Computed values

Crystal; Space group; System; Method; Remark; Result
rhombohedral CsIF6 (cesium hexafluoroiodate(V)); R-3m, #166; -; TASK; -; median photon energy hν for optical transitions 9.864 eV
trigonal In4Al2NAs5; P3m1, #156; -; TASK; doubtful: so small a gap may close between the k-points; median photon energy hν for optical transitions 4.735 eV
tetragonal NaLiRaSnSe4; I-4, #82; -0.8% biaxial strain in the (001) plane; DFT-PBEsol; -; "median photon energy hν for optical transitions 4.985 eV; energy relative to the unstrained structure 0.798 meV per atom; mean in-plane stress (negative in compression) -0.542 GPa"
monoclinic Cu2SO3; P2_1/c, #14; +1.6% biaxial strain in the (010) plane; DFT-r2SCAN; -; "median photon energy hν for optical transitions 6.387 eV; energy relative to the unstrained structure 1.612 meV per atom; mean in-plane stress (negative in compression) 1.635 GPa"
orthorhombic CsPbI3 (caesium lead triiodide); Cmcm, #63; -; MS2; -; median photon energy hν for optical transitions 4.839 eV
rhombohedral SrP2PtO6; R-3m, #166; -; DFT-PBEsol; doubtful: two programs disagree under PBEsol; median photon energy hν for optical transitions 6.470 eV
montroydite (mercury monoxide); -; -; MS1; -; median photon energy hν for optical transitions 5.462 eV
tetragonal Y5AgSe8; I-4, #82; +1.12% shear strain between [001] and [100]; DFT-r2SCAN; -; "median photon energy hν for optical transitions 4.667 eV; energy relative to the unstrained structure 0.247 meV per atom; shear stress component 0.290 GPa"